Calculated properties

| compound | symmetry | functional | V/N [Å^3/atom] |
|---|---|---|---|
| WAl5 | P6322 | HSE06 | 15.2 |